DFT (r2SCAN) run on YCoMn in #51 (remark: without LO-TO splitting) finished: highest optical phonon frequency at Γ = 378 1/cm
PET-OMat-S (machine-learned potential) run on Sc4TiMnCo6 in #164 (remark: without LO-TO splitting) finished: highest optical phonon frequency at Γ = 294 1/cm
rVV10 run on C22H14N2 in #14 (remark: without LO-TO splitting) finished: highest optical phonon frequency at Γ = 3434 1/cm
MACE-MPA-0 (machine-learned potential) run on Y8AsPS4 in Amm2 (remark: without LO-TO splitting) finished: highest optical phonon frequency at Γ = 307 1/cm
DFT (PBEsol) run on RuFe3Zn4 in #123 (remark: without LO-TO splitting) finished: highest optical phonon frequency at Γ = 268 1/cm
DFT (PBEsol) run on Al5Sc3 in #65 (remark: without LO-TO splitting) finished: highest optical phonon frequency at Γ = 320 1/cm
SevenNet-l3i5 (machine-learned potential) run on BaY2O2 in #139 (remark: doubtful: it relaxed to a cell whose proportions differ from the given one's by over 8%; without LO-TO splitting) finished: highest optical phonon frequency at Γ = 431 1/cm
SevenNet-0 (machine-learned potential) run on Mn3Fe2IrSi6 in #12 (remark: without LO-TO splitting) finished: highest optical phonon frequency at Γ = 363 1/cm
SevenNet-l3i5 (machine-learned potential) run on Au4Li3 in #71 (remark: without LO-TO splitting) finished: highest optical phonon frequency at Γ = 380 1/cm
PET-OMat-S (machine-learned potential) run on Pd5In in #12 (remark: without LO-TO splitting) finished: highest optical phonon frequency at Γ = 197 1/cm
EAM (force field) run on Pd6NiAg in #123 (remark: without LO-TO splitting) finished: highest optical phonon frequency at Γ = 218 1/cm
MACE-MPA-0 (machine-learned potential) run on NbRhCoCu in F-43m (remark: without LO-TO splitting) finished: highest optical phonon frequency at Γ = 209 1/cm
SevenNet-l3i5 (machine-learned potential) run on PdPt3Si8 in #221 (remark: without LO-TO splitting) finished: highest optical phonon frequency at Γ = 333 1/cm
DFT (PBEsol) run on NpB12 in Fm-3m (remark: without LO-TO splitting) finished: highest optical phonon frequency at Γ = 1049 1/cm
PET-OMat-S (machine-learned potential) run on Mn2CuAl2Ga in #139 (remark: without LO-TO splitting) finished: highest optical phonon frequency at Γ = 350 1/cm
PET-OMat-S (machine-learned potential) run on MgCdCu2O4 in Cmmm (remark: without LO-TO splitting) finished: highest optical phonon frequency at Γ = 534 1/cm
MACE-MPA-0 (machine-learned potential) run on Hf2Cr3Fe in #166 (remark: without LO-TO splitting) finished: highest optical phonon frequency at Γ = 323 1/cm
rVV10 run on CaInI3 in #11 (remark: without LO-TO splitting) finished: highest optical phonon frequency at Γ = 193 1/cm
SevenNet-l3i5 (machine-learned potential) run on Ba2IrAuCd4 in #38 (remark: without LO-TO splitting) finished: highest optical phonon frequency at Γ = 130 1/cm
DFT (PBEsol) run on TlSiP in #160 (remark: without LO-TO splitting) finished: highest optical phonon frequency at Γ = 456 1/cm
HISS run on LaYSbP in #160 (remark: without LO-TO splitting) finished: highest optical phonon frequency at Γ = 239 1/cm
PET-MAD-S 1.6 (machine-learned potential) run on NaCaScF6 in #143 (remark: without LO-TO splitting) finished: highest optical phonon frequency at Γ = 462 1/cm
MACE-MPA-0 (machine-learned potential) run on Mo3NP in Cmcm (remark: without LO-TO splitting) finished: highest optical phonon frequency at Γ = 474 1/cm
MACE-MPA-0 (machine-learned potential) run on Mg7S5SeTe in #160 (remark: without LO-TO splitting) finished: highest optical phonon frequency at Γ = 360 1/cm